First-principles data

At the TASK level, hydrogen interstitial close to the amorphous Al2O3/amorphous SiO2 interface (amorphous Al2O3 layer, 1.5 Å away from interface 1, bonded to 1 oxygen when the charge is +1 and to 2 aluminum when it is -1) (remark: one site in one model; a metastable level in HSE06; the H stays a proton, with its electrons on the stack's own atoms; its depth differs with its charge; the same calculation in HSE06 missed its lab check) shows a Fermi level above the amorphous Al2O3 VBM at which charge states +1 and 0 have equal formation energy of 5.03 eV and a Fermi level above the amorphous Al2O3 VBM at which charge states 0 and -1 have equal formation energy of 1.22 eV.